Within r2SCAN+rVV10, the reaction SiF4(g) → SiF3* + F* (dissociative adsorption; SiF3 goes to the Si rest atom and F to the Si adatom) at an adatom and the nearest rest atom (bare Si and bare Si) on clean Si(111)-2×2 adatom model (1.54 nm² cell) (remark: its k-points omit Γ, so the gap may be too wide) is found to have an energy of the slab's highest occupied state with respect to vacuum prior to reaction of -5.12 eV and a position of the initial slab's lowest empty electronic state relative to E_vac of -4.34 eV.
Within r2SCAN+rVV10, the reaction N-W(NtBu)2(NMe2)* + NH3 + NH3 → N-W(NtBu)2(NH2)* + HNMe2 + NH3 (co-reactant's ligand exchange; following N-H* + W(NtBu)2(NMe2)2 → N-W(NtBu)2(NMe2)* + HNMe2; the grafted W is bonded to one NH of the surface) on (0001) surface of β-Si3N4 covered with NH2 (6.0 nm⁻²) and NH (6.0 nm⁻²) (1.50 nm² cell) is found to have a highest occupied level of the slab relative to the vacuum level after the reaction and removal of any gaseous product of -4.30 eV, an energy of the slab's lowest unoccupied state relative to the vacuum level after reaction and removal of any gas-phase product of -0.92 eV and a shift in the cell's dipole toward the vacuum after the step and purge of any gaseous product, referenced to the pre-step surface of 0.01 e Å.
Within r2SCAN+rVV10, the etch step (*NH)SiF2(CH3) + HF(g) + H2O(g) → *NH2 + H2O(g) + SiF3(CH3)(g) (HF breaking the last Si-N back bond, with H2O as the proton's relay) on single-silanol-terminated (101) surface of α-cristobalite SiO2 with a hydroxyl density of 4.9 nm⁻² (1.63 nm² cell) is found to have an energy of the highest occupied state of the initial slab, referenced to vacuum of -7.23 eV, a lowest unoccupied orbital energy of the initial slab on the absolute vacuum scale of -1.21 eV, a highest occupied energy level of the slab relative to vacuum after the reaction step and removal of any gaseous product of -6.70 eV and a lowest unoccupied energy level of the slab relative to vacuum after the reaction step and removal of any gaseous product of -1.35 eV.